Computed values

compound & symmetry & system & theory & result \\
\hline
InGa$_{3}$N$_{3}$Sb & P3m1 & - & HSE06 & lowest optical phonon at the zone centre (negative if imaginary) 36.25 cm⁻¹ \\
Hg$_{2}$TiSe$_{2}$S$_{2}$ & Fmm2 & - & HISS & calculated smallest direct gap 2.273 eV; hole mass (harmonic mean over directions) 0.659 m_e \\
AsSeBr & P21/m & - & rVV10 & energy of formation -0.42 eV/atom \\
ScZnPO & R$\bar{3}$m & - & MACE-MPA-0+D3(BJ) (machine-learned potential) & bulk modulus 121 GPa \\
La$_{4}$N$_{3}$ & I4/mmm & - & PBEsol & energy of formation -1.19 eV/atom \\
CaLaPdAu & F$\bar{4}$3m & - & r2SCAN & phonon-limited resistivity at 300 K 24.3 μΩ cm \\
CaPtSiGe$_{2}$ & I4mm & - & PBEsol & elastic constant C33 147.9 GPa; elastic constant C44 38.70 GPa; Drude plasma energy (mean over directions) 4.981 eV; Drude plasma energy (in the basal plane) 5.205 eV; Drude plasma energy (along c) 4.500 eV; resistivity times mean free path, ρλ (mean over directions) 16.12 10⁻¹⁶ Ω m² \\
4H-tin(IV) sulfide & - & +3.38% shear strain between [1-100] and [0001] & LDA & energy relative to the unstrained cell 0.926 meV/atom; shear stress 0.378 GPa \\